TaRuCo [P6<sub>3</sub>/mmc]
functional: PET-OMat-S (machine-learned potential)
compression modulus: 242 GPa

CaBeSe<sub>2</sub> [Cm]
functional: GGA-PBEsol
compression modulus: 46 GPa

Rb<sub>5</sub>AuO<sub>2</sub>Te [P4/mmm]
functional: SevenNet-l3i5 (machine-learned potential)
compression modulus: 20 GPa

CrCo<sub>5</sub> [P4/mmm]
functional: MEAM (force field)
compression modulus: 195 GPa

MgPb<sub>2</sub>Sn<sub>3</sub>Te<sub>6</sub> [C2/m]
functional: PET-OMat-S (machine-learned potential)
compression modulus: 37 GPa

TiSi<sub>3</sub>C<sub>4</sub> [Pmm2]
functional: GFN1-xTB (tight binding)
compression modulus: 182 GPa

Rb2NaIrCl6 [Fm-3m]
functional: MACE-MPA-0+D3(BJ) (machine-learned potential)
compression modulus: 25 GPa

BaPdP [P6<sub>3</sub>/mmc]
functional: PET-OMAD-S (machine-learned potential)
compression modulus: 72 GPa

RhPt<sub>2</sub>Pd [P4/mmm]
functional: PET-OMat-S (machine-learned potential)
compression modulus: 216 GPa

NbW<sub>3</sub>MoC<sub>5</sub> [P3m1]
functional: GGA-PBEsol
compression modulus: 373 GPa

KGaSi [P-6m2]
functional: PET-MAD-S 1.6 (machine-learned potential)
compression modulus: 36 GPa

InAlPSb [P222<sub>1</sub>]
functional: GGA-PBEsol
compression modulus: 60 GPa

Ga<sub>4</sub>SnAs<sub>2</sub>Se [I-42m]
functional: SevenNet-l3i5+D3(BJ) (machine-learned potential)
compression modulus: 61 GPa

Sn<sub>6</sub>GeSi<sub>3</sub> [R3m]
functional: r2SCAN meta-GGA
compression modulus: 54 GPa

Sn<sub>8</sub>S<sub>3</sub>SeTe<sub>4</sub> [R-3m]
functional: PET-OMat-S (machine-learned potential)
compression modulus: 46 GPa

AlRhF<sub>6</sub> [R-3]
functional: PET-MAD-S 1.6+D3(BJ) (machine-learned potential)
compression modulus: 57 GPa

SrCaCuGa [R3m]
functional: GGA-PBEsol
compression modulus: 24 GPa

SnIn<sub>4</sub>Te<sub>7</sub> [P-3m1]
functional: rVV10
compression modulus: 35 GPa

BaN6 [Fddd]
functional: SevenNet-0 (machine-learned potential)
compression modulus: 28 GPa
measured: BaN6 (P21/m): bulk modulus 42 GPa

Ti<sub>5</sub>Mo<sub>3</sub> [P4/mmm]
functional: PET-MAD-S 1.6 (machine-learned potential)
compression modulus: 136 GPa

chalcopyrite CuGaS2 [I-42d]
functional: GGA-PBEsol
compression modulus: 87 GPa
measured: bulk modulus 94 GPa (chalcopyrite)

Ti<sub>3</sub>Mo [P4/nmm]
functional: EAM (force field)
remark: doubtful: the cell is unstable against strain in DFT
compression modulus: 138 GPa

MgCd5S4Te2 [Cm]
functional: GGA-PBEsol
compression modulus: 52 GPa

Ta2CTe2 [R-3m]
functional: rVV10
compression modulus: 61 GPa